Simulation summary

1. MnZnO2 (I41/amd): MACE-MPA-0 (machine-learned potential) lowest optical phonon frequency at Γ (imaginary shown as negative) 131.0 1/cm
2. hexagonal-diamond germanium (P6₃/mmc), -2% biaxial strain in the (0001) plane: GFN1-xTB (tight binding) lowest optical phonon frequency at Γ (imaginary shown as negative) 46.09 1/cm
3. mercury zinc selenide (HgZnSe₂) (P3m1): Stillinger-Weber (force field) lowest optical phonon frequency at Γ (imaginary shown as negative) 56.40 1/cm
4. Al₂InAsSb₂ (P3m1): DFT-PBE lowest optical phonon frequency at Γ (imaginary shown as negative) 36.95 1/cm
5. VAl (P-6m2): DFT-PBEsol lowest optical phonon frequency at Γ (imaginary shown as negative) 202.4 1/cm
6. AlGa₃As₃Sb (Pmm2): PET-MAD-S 1.6 (machine-learned potential) lowest optical phonon frequency at Γ (imaginary shown as negative) 61.71 1/cm
7. cubic diamond (carbon), -1% biaxial strain in the (111) plane: r2SCAN+D3(BJ) lowest optical phonon frequency at Γ (imaginary shown as negative) 1337 1/cm
8. Hf3ZrN2 (Amm2): PET-MAD-S 1.6 (machine-learned potential) lowest optical phonon frequency at Γ (imaginary shown as negative) 35.88 1/cm
9. TiO2 (P3221), +1.6% biaxial strain in the (0001) plane, other dimensions held: GFN1-xTB (tight binding) lowest optical phonon frequency at Γ (imaginary shown as negative) 70.17 1/cm
10. Ga3AsSb2 (I-4m2), on the lattice of In3AsSb2: DFT-PBEsol lowest optical phonon frequency at Γ (imaginary shown as negative) 57.32 1/cm
11. AsGa₃N₄ (P3m1), on the lattice of InGa3N4: DFT-PBEsol lowest optical phonon frequency at Γ (imaginary shown as negative) -36.18 1/cm
12. sodium lithium tantalum oxide (NaLiTa₂O₆) (Pmm2): DFT-PBEsol lowest optical phonon frequency at Γ (imaginary shown as negative) 68.29 1/cm
13. CdO (F-43m), +1% biaxial strain in the (110) plane: DFT (LDA) lowest optical phonon frequency at Γ (imaginary shown as negative) 341.6 1/cm
14. In₅P₃As₂ (Imm2): DFT-PBEsol lowest optical phonon frequency at Γ (imaginary shown as negative) 45.96 1/cm
15. boron nitride, nanosheet, +1% biaxial strain in its plane: DFT-PBE lowest optical phonon frequency at Γ (imaginary shown as negative) 803.4 1/cm
16. tungsten diarsenide (I4/mmm): PET-OMAD-S (machine-learned potential) lowest optical phonon frequency at Γ (imaginary shown as negative) 134.9 1/cm